First-principles data

At the PBEsol level, the band of the Si-O stretch of O bonded to Si and Zr (one mode per cell) at the reacting site before the step Zr-O-H* + Hf(NMe2)4 → Zr-O-Hf(NMe2)3* + HNMe2 (earlier: ZrCl4 binds at O-H and loses Cl as HCl, then H2O replaces the grafted group's Cl with OH, releasing HCl (three times)) on (101) surface of α-cristobalite SiO₂ with 4.9 Q³ silanols/nm² (cell area 1.6 nm²) (remark: such values missed their lab check in r2SCAN+rVV10) shows a harmonic wavenumber of 1007 cm-1.